Computed values

## β-Si3N4(0001) with 6.0 OH and 6.0 NH per nm², trimethoxy(propyl)silane adsorbed, 1.50 nm² cell
transition-state theory on rev-vdW-DF2//r2SCAN+rVV10 results
remark: not checked against measurements; the slab has a lower form
k$_B$ T² d ln k$_{des}$/dT for molecular desorption at 250 °C: 0.83 eV
decadic logarithm of the molecular desorption rate constant in s⁻¹ at 150 °C: 9.5
decadic logarithm of the molecular desorption rate constant in s⁻¹ at 250 °C: 11.4
decadic logarithm of the molecular desorption rate constant in s⁻¹ at 350 °C: 12.7

## amorphous MoO3 with 4.1 OH per nm² (a model of molybdenum's native oxide), carrying the product of Ru(cymene)(chd) → Ru(cymene)* + chd, reaction Ru(cymene)* + H2 → RuH(cymene)* + H* (with that H on an atom that held the fragment), supercell area 1.46 nm², p$_{gas}$ = 10 Pa
transition-state theory on optB88-vdW//r2SCAN+rVV10 results
remark: not checked against measurements; a lower path may exist; from a constrained structure, not a true saddle; one patch of a glass that a learned potential made; the precursor's own reaction is doubtful; with estimated vibrations
log10 of the reverse rate constant in s⁻¹ at 250 °C: 12.9

## Ru(0001) (clean surface), tricarbonyl(trimethylenemethane)ruthenium adsorbed on a full inhibitor layer of butyltrihydroxysilane (bound by Si(nBu)(OH)3 → SiC4H11O3* + ½ H2; 5.1 per nm²), less one molecule per cell,, slab cell with a surface area of 1.57 nm²
rev-vdW-DF2//r2SCAN+rVV10 results
remark: not checked against measurements; the reference layer relaxed to a lower form
adsorption energy of the intact molecule, negative when bound: -0.46 eV

## clean TiN (100) facet, reaction Ru(tmm)(CO)3 → Ru(tmm)(CO)2* + CO* (Ru(tmm)(CO)3 = tricarbonyl(trimethylenemethane)ruthenium) at a full inhibitor layer of diethyl sulfide (bound by Et2S → C2H5S* + C2H5*; 2.2 per nm²), slab cell with a surface area of 1.78 nm²
optB88-vdW//r2SCAN+rVV10 results
remark: not checked against measurements; other bonds change too
ΔE$_r$ for forming the adsorbed products from the non-interacting reactants: -0.14 eV

## a-SiO$_2$ (4.1 OH/nm²), reaction O-H* + Ru(EtCp)2 → O-Ru(EtCp)* + EtCpH (Ru(EtCp)2 = bis(ethylcyclopentadienyl)ruthenium) at a full inhibitor layer of 1,3-dimethylimidazol-2-ylidene (bound by IMe + H* → C5H9N2*; 0.7 per nm²), supercell area 1.45 nm², p$_{gas}$ = 10 Pa
transition-state theory on ωB97M-V//r2SCAN+rVV10 results
remark: not checked against measurements; one patch of a glass that a learned potential made; the product can fall back, so it assumes a further step that takes 1 s; the slab has a lower form; with estimated vibrations
log10(r$_{net}$ / s⁻¹) per site at 150 °C, competing reactions neglected: -19.9
log10(r$_{net}$ / s⁻¹) per site at 250 °C, competing reactions neglected: -16.5
log10(r$_{net}$ / s⁻¹) per site at 350 °C, competing reactions neglected: -14.3

## W(110) (clean surface), H2 adsorbed on a full inhibitor layer of 1,3-dimethylimidazol-2-ylidene (bound by IMe → C5H7N2* + ½ H2; 3.4 per nm²), slab cell with a surface area of 1.48 nm²
optB88-vdW//r2SCAN+rVV10 results
remark: r2SCAN+rVV10 missed its lab check on layers' densities and losses
adsorption energy of the intact molecule, negative when bound: -0.06 eV

## Cu(111) (clean surface), reaction C2F3O2* + H2 → CF3COOH + H* at a full inhibitor layer of CF3COOH (bound by CF3COOH → C2O2F3* + ½ H2; 6.1 per nm²), supercell area 1.48 nm², p$_{gas}$ = 10 Pa
transition-state theory on r2SCAN+rVV10 results
remark: this method missed its lab check on layers' densities and losses
Arrhenius activation energy of the surface reaction starting from the adsorbed state at 250 °C: 0.66 eV
log10 of the attempt frequency for reaction from the adsorbed state in s⁻¹ at 250 °C: 12.9
log10 of the rate constant from the adsorbed state in s⁻¹ at 250 °C: 6.6
log10 of the reverse rate constant in s⁻¹ at 250 °C: 6.6
Arrhenius activation energy for desorption of the gaseous product at 250 °C: 0.80 eV
log10 of the pre-exponential of the product desorption step in s⁻¹ at 250 °C: 18.9

## a-Al$_2$O$_3$ (7.2 OH/nm²), reaction O-H* + InMe3 → O-InMe2* + CH4 (InMe3 = trimethylindium) at a full inhibitor layer of aniline (bound by aniline + OH* → C6H6N* + H2O; 4.5 per nm²), slab cell with a surface area of 1.11 nm²
r2SCAN+rVV10 results
remark: one patch of a glass that a learned potential made; the slab has a lower form
Bader charge on the reacting O atom in the transition state: -1.58 e
Bader charge on the reacting H atom in the transition state: 0.50 e
Bader charge on the reacting In atom in the transition state: 1.36 e
Bader charge on the reacting C atom in the transition state: -0.51 e

## amorphous HfO$_2$ (6.7 OH nm⁻²) with co-adsorbed WCl$_4$ and Cl from WCl$_5$ dissociation, reaction WCl4* + H2 → WHCl3* + HCl, slab cell with a surface area of 1.19 nm²
r2SCAN+rVV10 results
remark: one patch of a glass that a learned potential made
d$_{TS}$(H–Cl) of the bond formed in the reaction: 1.57 Å
d$_{TS}$(W–H) of the bond formed in the reaction: 1.85 Å
transition-state distance of the cleaved H-H bond: 0.97 Å
d$_{TS}$(W–Cl) of the bond cleaved in the reaction: 3.13 Å
lower limit on the imaginary-mode wavenumber at the TS: 210 cm^-1
ZPE(TS) − ZPE(separated reactants): 0.11 eV

## Si(100)-2×1 fully covered by H–Si–Si–NH$_2$ dimers with the same orientation along the row, reaction N-H* + Ru(tmm)(CO)3 → N-Ru(CO)3(tmm·H)* (Ru(tmm)(CO)3 = tricarbonyl(trimethylenemethane)ruthenium), slab cell with a surface area of 1.18 nm²
HSE06-D3(BJ)//r2SCAN+rVV10 results
remark: not checked against measurements
ΔE$_r$ for forming the adsorbed products from the non-interacting reactants: -0.02 eV

## Mo(110) (clean surface), reaction Mo(CO)6 → Mo(CO)5* + CO* at a full inhibitor layer of N,N-dimethylaniline (bound by PhNMe2 → C8H10N* + ½ H2; 2.0 per nm²), slab cell with a surface area of 1.54 nm²
rev-vdW-DF2//r2SCAN+rVV10 results
remark: not checked against measurements; other bonds change too
ΔE$_r$ for forming the adsorbed products from the non-interacting reactants: -1.85 eV

## Cu(111) versus a-HfO$_2$, both bare, initial uptake of (cyclopentadienyl)tris(dimethylamido)hafnium with no inhibitor, p$_{precursor}$ = 10 Pa
transition-state theory on r2SCAN+rVV10 (no better than guessing on published processes) results
remark: this method missed its lab check on sticking probabilities; first steps on ideal surfaces, not a film's selectivity; one patch of a glass that a learned potential made; this approach missed its lab check on selectivity; uptake on Cu(111) may be too high; uptake on bare HfO2 may be too high
log10 of the uptake rate on Cu(111) over that on bare HfO$_2$ at 150 °C: 0.0
log10 of the uptake rate on Cu(111) over that on bare HfO$_2$ at 250 °C: -0.1
log10 of the uptake rate on Cu(111) over that on bare HfO$_2$ at 350 °C: -0.8

## clean WC(0001) (W-terminated), tricarbonyl(trimethylenemethane)ruthenium adsorbed, slab cell with a surface area of 0.88 nm²
transition-state theory on rev-vdW-DF2//r2SCAN+rVV10 results
remark: not checked against measurements; the adsorbed molecule has a nearly broken bond
k$_B$ T² d ln k$_{des}$/dT for molecular desorption at 250 °C: 6.00 eV
decadic logarithm of the molecular desorption rate constant in s⁻¹ at 150 °C: -51.1
decadic logarithm of the molecular desorption rate constant in s⁻¹ at 250 °C: -37.4
decadic logarithm of the molecular desorption rate constant in s⁻¹ at 350 °C: -28.1
decadic logarithm of the molecular desorption rate constant in s⁻¹ at 450 °C: -21.5

## Si$_{0.5}$Ge$_{0.5}$(100)(2×1) at 1 ML H coverage (one H on each dimer atom), reaction Si-H* + MoF6 → Si-F* + MoHF5, supercell area 1.22 nm², p$_{gas}$ = 10 Pa
transition-state theory on HSE06-D3(BJ)//r2SCAN+rVV10 results
remark: r2SCAN+rVV10 missed its lab check on sticking probabilities; an electron probably moves on adsorption; its electronic state is in doubt; one random arrangement of the alloy; the path was followed in a higher electronic state
Arrhenius activation energy of the surface reaction starting from the adsorbed state at 250 °C: 0.91 eV
log10 of the rate constant from the adsorbed state in s⁻¹ at 250 °C: 2.3